First-principles data

perovskite (SrTiO3)_8 containing 6 substitutional Ca at Sr positions, one special quasirandom structure, stress-free
functional: DFT-PBEsol
remark: not checked against measurements; the perovskite cell's tilts and polarity may come from its cation order
energy relative to 0.25 perovskite SrTiO3 + 0.75 perovskite CaTiO3: 41.3 meV per formula unit